MnCo3 (Fm-3m)
functional: DFT (r2SCAN)
ρ: 8.36 g/cm3
ΔE vs. competing phases: 18 meV/atom
cohesion energy: 4.45 eV atom⁻¹
DOS at EF: 0.65 per eV per atom

YScO3 (Pnma)
functional: DFT (r2SCAN)
ρ: 4.93 g/cm3
ΔE vs. competing phases: 15 meV/atom
cohesion energy: 7.19 eV atom⁻¹
experimental value: density = 4.931 g/cm³ (perovskite, from unit-cell volume)